quartz (SiO2) (P3221), Mg–H complex (Mg_Si–H_i), charge -1, C1 symmetry, local vibrational mode: the 2nd highest of 3, a bend or wag of H across its bond to O, in a phonon gap by r2SCAN meta-GGA (remark: its lab check passed, but had no case like this) → harmonic vibrational frequency 1016 cm^-1, harmonic vibrational frequency (72-site supercell, single k-point) 1025 cm^-1
clean Si(001)-(2×1) surface, band of the scissor of SiH2 bonded to Ge and Si (one mode per cell) at the reacting site after the step Si2H6(g) → Si2H5* + H* (at neighbouring atoms of two dimers in one row (bare Si and bare Ge)), 2.4 nm² cell by r2SCAN+rVV10 (remark: the product may have lower forms) → harmonic frequency 912 cm^-1, harmonic wavenumber after deuteration (H → D) 660 cm^-1